{"formula": "Cr2MnB12", "sg": "Pnnm", "xc": "DFT (r2SCAN)", "reflectance at 58.4 nm by TDDFT [%]": 37.4, "reflectance at 30.4 nm by TDDFT [%]": 1.06, "depth of absorption at 58.4 nm by TDDFT [nm]": 6.4, "depth of absorption at 30.4 nm by TDDFT [nm]": 39.6}
{"formula": "Zr5Ir3N", "sg": "P63/mcm", "xc": "DFT (LDA)", "reflectance at 58.4 nm by TDDFT [%]": 12.2, "reflectance at 30.4 nm by TDDFT [%]": 4.0, "depth of absorption at 58.4 nm by TDDFT [nm]": 9.3, "depth of absorption at 30.4 nm by TDDFT [nm]": 9.4}
{"formula": "Tc2Ir7C", "sg": "P3m1", "xc": "DFT (r2SCAN)", "reflectance at 58.4 nm by TDDFT [%]": 32.2, "reflectance at 30.4 nm by TDDFT [%]": 1.79, "depth of absorption at 58.4 nm by TDDFT [nm]": 3.7, "depth of absorption at 30.4 nm by TDDFT [nm]": 15.0}
{"formula": "OsIr3PtBe3", "sg": "P4mm", "xc": "DFT (r2SCAN)", "reflectance at 58.4 nm by TDDFT [%]": 30.1, "reflectance at 30.4 nm by TDDFT [%]": 1.59, "depth of absorption at 58.4 nm by TDDFT [nm]": 5.0, "depth of absorption at 30.4 nm by TDDFT [nm]": 16.5}
{"formula": "Li4Cl", "sg": "I4_1/amd", "xc": "DFT (LDA)", "reflectance at 58.4 nm by TDDFT [%]": 1.0, "reflectance at 30.4 nm by TDDFT [%]": 0.03, "depth of absorption at 58.4 nm by TDDFT [nm]": 34.1, "depth of absorption at 30.4 nm by TDDFT [nm]": 946.3, "depth of absorption at 30.4 nm over that at 58.4 nm": 27.8}
{"formula": "Li4PCl", "sg": "I4_1/a", "xc": "DFT (LDA)", "reflectance at 58.4 nm by TDDFT [%]": 2.1, "reflectance at 30.4 nm by TDDFT [%]": 0.06, "depth of absorption at 58.4 nm by TDDFT [nm]": 32.6, "depth of absorption at 30.4 nm by TDDFT [nm]": 651.8, "depth of absorption at 30.4 nm over that at 58.4 nm": 20.0}
{"formula": "C2H", "sg": "P-3m1", "xc": "DFT (r2SCAN)", "reflectance at 58.4 nm by TDDFT [%]": 30.1, "reflectance at 30.4 nm by TDDFT [%]": 2.42, "depth of absorption at 58.4 nm by TDDFT [nm]": 5.5, "depth of absorption at 30.4 nm by TDDFT [nm]": 25.8}
{"formula": "Ac3Al2S7", "sg": "P6_3", "xc": "DFT (r2SCAN)", "reflectance at 58.4 nm by TDDFT [%]": 7.9, "reflectance at 30.4 nm by TDDFT [%]": 0.38, "depth of absorption at 58.4 nm by TDDFT [nm]": 10.5, "depth of absorption at 30.4 nm by TDDFT [nm]": 134.1, "depth of absorption at 30.4 nm over that at 58.4 nm": 12.7}